When the C–Li complex (C_N–Li_Al) in wurtzite AlN (P63mc, hexagonal) (charge -2, spin 1/2, about C3v symmetry, nucleus: Al with 4 N at 1.83 to 1.91 Å, 4.88 Å from the atom with the most spin, mean of 3 alike) is calculated with HSE (remark: the isotropic part lacks core polarization), the isotropic ²⁷Al hyperfine coupling a is 2.73 MHz and the axial ²⁷Al hyperfine coupling b (A∥ = a + 2b) is 0.43 MHz. When the Ge–Zr complex (Ge_Al–Zr_Al) in corundum (Al2O3) (charge -1, spin 1/2, about C3 symmetry, nucleus: Al with 6 O at 1.79 to 1.99 Å, 2.99 Å from the atom with the most spin, mean of 3 alike) is calculated with PBEsol on HSE06 geometries (remark: the isotropic part lacks core polarization), the isotropic ²⁷Al hyperfine coupling a is 6.87 MHz and the axial ²⁷Al hyperfine coupling b (A∥ = a + 2b) is 0.42 MHz.